CH₃O on (CH₃)₃CN/Mo(321) at a precoverage of 3.0 (CH₃)₃CN/nm², in-plane cell area 1.67 nm² | RPBE//rev-vdW-DF2 (remark: the same calculation in rev-vdW-DF2 missed its lab check on clean surfaces; the layer has a lower arrangement that the search missed; the search may have missed a lower arrangement of the layer; the clean surface's cell may differ in width) | change in adsorbate binding energy from the clean surface (positive = weakened, negative = strengthened) 0.61 eV
CHOH on ruthenium(0001) with a Me-amd precoverage of 3.1 per nm², 1.59 nm² cell, Me-amd: N,N'-dimethylacetamidinate | optB88-vdW//rev-vdW-DF2 (remark: the same calculation in rev-vdW-DF2 missed its lab check on clean surfaces; an adsorbed state may be short-lived; the clean surface's cell may differ in width) | change in adsorbate binding energy from the clean surface (positive = weakened, negative = strengthened) 0.30 eV